Calculated properties

GGA-PBEsol gives MgPb4S5 [R-3m] (-1% axial strain in the [11-20] direction) a strain energy Es of 0.507 meV/atom and an applied uniaxial stress (σ > 0 for tension) of -0.642 GPa. PET-OMat-S (machine-learned potential) predicts that Ta4Cr2C3 [P3m1] has an average volume per atom of 12.6 Å³/atom. MACE-MPA-0 (machine-learned potential) predicts that Sb2InSn [Cmmm] has an E_form of 0.00 eV atom⁻¹. HSE06+BSE predicts that SbOCl [P4/nmm] (keeping the SbOBr lattice) has a binding energy of the first direct exciton of 0.352 eV, an optical reflectance for 589 nm light of 19.30 % and a n at 589 nm of 2.567. LDA gives NaCd2InS4 [Cm] an E_form of -0.76 eV atom⁻¹. MACE-MPA-0 (machine-learned potential) gives LuGeTeO6 [P312] (remark: without LO-TO splitting) a highest optical phonon frequency at Γ of 603 cm^-1. r²SCAN gives Al6PAs5 [R3] (remark: doubtful) a CBM effective mass of 0.31 m₀. HISS gives Zr3Co4Ge2Si2 [Immm] a theoretical bandgap energy of 0.00 eV. WC predicts that Pd6Ag2B [Fm-3m] has an E_form of -0.16 eV atom⁻¹. SevenNet-l3i5 (machine-learned potential) gives Co4Cu3Ni [Immm] an average volume per atom of 11.3 Å³/atom. GGA-PBEsol gives Cr2PdTe6 [P-31m] (at 8 GPa) a unit-cell edge length a of 6.448 Å, a c of 5.423 Å, a D_calc of 8.301 g/cm3, a ⟨dNN⟩ of 2.601 Å, a shortest Te nearest-neighbour distance of 2.592 Å and a distance from Te to its farthest first-shell neighbor of 2.668 Å. r²SCAN+D3(BJ) predicts that C22H14N2O2S [C2/c] (ε_biax = +1.6% in the (100) plane) has a distance from O to its farthest first-shell neighbor of 1.434 Å and an out-of-plane strain normal to (100) of -0.755 %. DD-r²SCANH gives orthorhombic BeSiN2 (ε_biax = -1.5% in the (010) plane) a theoretical bandgap energy of 7.44 eV. GGA-PBEsol gives Hg5ZnSTe5 [P3m1] a theoretical bandgap energy of 0.00 eV. rev-vdW-DF2 gives LuAlH6 [R-3m] (at 8 GPa) an average volume per atom of 7.3 Å³/atom. PET-MAD-S 1.6 (machine-learned potential) predicts that Sc2TaC2 [C2/c] (remark: without LO-TO splitting) has a highest optical phonon frequency at Γ of 682 cm^-1. PET-OMat-S (machine-learned potential) gives Rb2NiBr5 [I4mm] a bulk modulus of 11 GPa. r²SCAN0 gives Mg3S2Se [R3m] a theoretical bandgap energy of 4.87 eV. GGA-PBEsol gives SnCd3SSe3 [I4mm] (keeping the SnGe3SSe3 lattice) an optical reflectance for 589 nm light of 39.05 %, a n at 589 nm of 3.322, an extinction coefficient at 589 nm of 1.767, a n at 193 nm of 1.192 and an extinction coefficient at 193 nm of 1.805. GFN1-xTB (tight binding) predicts that AgI3 [R-3m] (external pressure of 1.5 GPa) has a theoretical bandgap energy of 0.66 eV. rev-vdW-DF2 gives Sc3TiSn2N2 [P3m1] a density of states within about 0.2 eV of the Fermi energy of 0.408 states/eV per atom. LDA predicts that Nb7Cu [I4/mmm] has a theoretical bandgap energy of 0.00 eV. LDA gives UCo2Ge2 [I4/mmm] (ε_biax = +1.6% in the (001) plane) a net magnetic moment μ of 0.47 μB/atom. r²SCAN predicts that PdNi2Cd [P4/mmm] has a net magnetic moment μ of 0.33 μB/atom. rev-vdW-DF2 predicts that C6H14N8NiO2 [P21/c] (external pressure of 4 GPa) (remark: doubtful) has an orientationally averaged effective hole mass (harmonic average) of 3.718 m₀. rMS-RPBEl gives HfPdRuGa [F-43m] (keeping the HfPdNiGa lattice) a density of states within about 0.2 eV of the Fermi energy of 0.630 states/eV per atom and an average electron speed at the Fermi level of 4.187 10⁵ m/s. MS-B86bl gives Mn7Os [I4/mmm] (remark: doubtful: it includes the strain energy of another functional's geometry) an E_form of 0.03 eV atom⁻¹. rVV10 gives C8H8Br4 [P21/c] (+0.75% biaxial strain in the (001) plane) (remark: doubtful) a CBM effective mass of 2.29 m₀. GGA-PBEsol predicts that Hf6GaAs2 [P3] has an E_form of -0.72 eV atom⁻¹. vdW-DF-cx gives IrWO4 [I41md] (+1.6% uniaxial strain along [100], other dimensions held) a density of states within about 0.4 eV of the Fermi energy of 0.474 states/eV per atom. PBEsol+SOC gives CaNi4Sb2 [R-3m] a density of states within about 0.2 eV of the Fermi energy of 0.603 states/eV per atom. r²SCAN predicts that niccolite (NiAs) (ε_biax = +1.5% in the (0001) plane) has a lowest zone-center optical phonon frequency (negative if imaginary) of 95.27 cm^-1.